DFT results

When Hf substituting for Sc (site 1 of 3) in MgSc3Pt2 in Pmc21 (1 in 12) is calculated with r²SCAN, the energy of substitution is 0.38 eV.
We ran GGA-PBEsol on Ga incorporated on the Si sublattice (next to 6 Pt and 3 Ti) in titanium platinum silicide Ti₃Pt₄Si₄ in C2/m (1 in every 12 substituted) and found that its energy of substitution is 0.58 eV.
We ran r²SCAN on Au substituting for Pb in CsPbCl2Br in Cmmm (1 in 6) (remark: doubtful) and found that its energy of substitution is 3.26 eV.
When S incorporated on the Se sublattice (5-fold site) in FKSe₂Zr in P2₁/m (1 in every 16 substituted) is calculated with GGA-PBEsol, the energy of substitution is -0.37 eV.
When Ge substituting for Si (site 1 of 2) in Hf2NiSi3 in Fmmm (1 in 18) is calculated with r²SCAN, the energy of substitution is 0.66 eV.
When Br incorporated on the Se sublattice (site 2 of 3) in S₂Se₃TeZn₆ in Cm (1 in every 9 substituted) is calculated with r2SCAN+D3(BJ) (remark: doubtful), the energy of substitution is 1.88 eV.
We ran r²SCAN on Zr incorporated on the Fe sublattice in isoferroplatinum (FePt₃) (1 in every 8 substituted) (remark: not the ground state) and found that its energy of substitution is -3.22 eV.
We ran PET-OMat-S (machine-learned potential) on Ga incorporated on the Pd sublattice in CdI2-type palladium ditelluride (1 in every 9 substituted) and found that its energy of substitution is 0.54 eV.
When Sn incorporated on the W sublattice in WP₂ (tungsten diphosphide) in C2/m (1 in every 12 substituted) is calculated with GGA-PBEsol, the energy of substitution is 4.07 eV.
We ran GGA-PBEsol on Ge incorporated on the P sublattice in β′-lithium nickel phosphate (1 in every 6 substituted) and found that its energy of substitution is 3.78 eV.
We ran PET-OMAD-S (machine-learned potential) on S incorporated on the Te sublattice in silver copper aluminum telluride AgCuAl₂Te₄ in I-4 (1 in every 16 substituted) and found that its energy of substitution is -0.75 eV.
When Bi incorporated on the Cd sublattice (site 2 of 2) in Cd₂GeP₄Si in I-4 (1 in every 10 substituted) is calculated with PET-OMat-S (machine-learned potential), the energy of substitution is 1.79 eV.
We ran mBEEF on P incorporated on the Se sublattice (site 2 of 9) in a sheet of HfSSe₉Sn₄ (1 in every 18 substituted) (remark: doubtful: it includes the strain energy of another functional's geometry) and found that its energy of substitution is 2.30 eV.
When Zr incorporated on the Hf sublattice (site 2 of 2) in C₂GaGeHf₄ in P-6m2 (1 in every 16 substituted) is calculated with HSE (remark: doubtful: it includes the strain energy of another functional's geometry), the energy of substitution is -0.04 eV.
When Co incorporated on the Rh sublattice in Mg-Ir-Rh-Sn compound Mg₄IrRhSn₂ in P-6m2 (1 in every 4 substituted) is calculated with BLYP (remark: doubtful: it includes the strain energy of another functional's geometry), the energy of substitution is 1.34 eV.
When Rh incorporated on the Li sublattice in ferroelectric lithium metatantalate (1 in every 8 substituted) is calculated with r²SCAN, the energy of substitution is 5.31 eV.
When Sn incorporated on the As sublattice in lanthanum gold arsenide LaAuAs in P6₃/mmc (1 in every 8 substituted) is calculated with HSE, the energy of substitution is 0.67 eV.
When Pt incorporated on the W sublattice in WGe₂ (tungsten digermanide) in I4/mmm (1 in every 9 substituted) is calculated with MACE-MPA-0 (machine-learned potential), the energy of substitution is 0.26 eV.
When As substituting for P in Mg2Cu3P in P63/mmc (1 in 6) is calculated with HSE (remark: doubtful: it includes the strain energy of another functional's geometry), the energy of substitution is 0.14 eV.
We ran GGA-PBEsol on Mn substituting for Co (next to 3 Ga and 6 Zr) in Zr3Co2Ga4 in P-6 (1 in 6) and found that its energy of substitution is 0.74 eV.
We ran r²SCAN on Sn substituting for In (next to 4 Ag and 6 Au) in Au3Ag2In3 in C2/m (1 in 9) and found that its energy of substitution is 0.35 eV.
When Sn substituting for Ge in Hf3Ti2Ge3 in P63/mcm (1 in 12) is calculated with HSE, the energy of substitution is 1.15 eV.
We ran optPBE-vdW on P incorporated on the As sublattice (site 1 of 3) in calcium manganese nickel arsenide Ca₂MnNi₃As₄ in C222 (1 in every 12 substituted) (remark: doubtful: it includes the strain energy of another functional's geometry) and found that its energy of substitution is -0.39 eV.
When Si substituting for Ga (site 2 of 3) in Sr2AgGa4Ge3 in C222 (1 in 12) is calculated with GGA-PBEsol, the energy of substitution is 0.57 eV.
When Lu incorporated on the Nb sublattice in Nb-Ir compound NbIr in P4/mmm (1 in every 16 substituted) is calculated with PET-OMAD-S (machine-learned potential), the energy of substitution is 0.10 eV.
We ran AM05 on Pt substituting for Rh in B2 RhAl in Pm-3m (1 in 16) (remark: doubtful: it includes the strain energy of another functional's geometry) and found that its energy of substitution is 0.44 eV.
We ran r²SCAN on Ni incorporated on the Mn sublattice (next to 6 Mn and 8 V) in V-Mn-Al compound V₂Mn₃Al in P4/mmm (1 in every 12 substituted) (remark: doubtful: it includes the strain energy of another functional's geometry) and found that its energy of substitution is 0.51 eV.
When Na incorporated on the Sr sublattice in strontium calcium germanide SrCaGe in P31m (1 in every 9 substituted) is calculated with HSE (remark: doubtful: it includes the strain energy of another functional's geometry), the energy of substitution is 1.22 eV.
When Ga incorporated on the Zn sublattice in B2 YZn in Pm-3m (1 in every 16 substituted) is calculated with GGA-PBEsol, the energy of substitution is -0.67 eV.
We ran GGA-PBEsol on Sb incorporated on the Se sublattice (site 2 of 3) in a sheet of PtSSe (1 in every 9 substituted) and found that its energy of substitution is 1.08 eV.
When Mn incorporated on the Os sublattice (site 2 of 2) in OsSi₂ (osmium disilicide) in Cmce (1 in every 8 substituted) is calculated with PET-OMat-S (machine-learned potential), the energy of substitution is 0.43 eV.
When Mg substituting for Ir in Nb3Ir in Pm-3n (1 in 8) is calculated with r2SCAN+SOC, the energy of substitution is 3.08 eV.